- trigonal Cs₃KHg₂F₉ (P3̄m1): r2SCAN nearest-neighbour Hg–F distance 2.19 Å, nearest-neighbour K–F distance 2.51 Å, nearest-neighbour Cs–F distance 3.20 Å
- USCl3 (Imma): r2SCAN+rVV10 nearest-neighbour U–Cl distance 2.49 Å, nearest-neighbour U–S distance 2.55 Å